{"compound": "clean GaN(10-10) surface under −3.0% in-plane strain", "system": "neutral Si atom on Ga's site, 1.24 nm² cell", "method": "RPBE//r2SCAN+rVV10", "remark": "r2SCAN+rVV10 missed its lab check; includes a rearrangement of the surface; the reference has a trapped carrier, so it depends on that one's depth", "surface segregation energy referenced to layer 6, negative if favored [eV]": -0.04, "segregation energy from the sixth atomic layer to the second atomic layer, negative if favourable [eV]": -1.11, "6th-to-3rd-layer segregation energy, negative when segregation is favoured [eV]": -0.34, "layer-6-to-layer-4 segregation energy, negative values favour segregation [eV]": -0.32}
{"compound": "clean (110) surface of GaAs", "system": "neutral P atom on As's site, 1.35 nm² cell", "method": "r2SCAN+rVV10", "remark": "this method missed its lab check", "surface segregation energy referenced to layer 6, negative if favored [eV]": 0.20, "segregation energy from the sixth atomic layer to the second atomic layer, negative if favourable [eV]": 0.00, "6th-to-3rd-layer segregation energy, negative when segregation is favoured [eV]": 0.03, "layer-6-to-layer-4 segregation energy, negative values favour segregation [eV]": 0.00}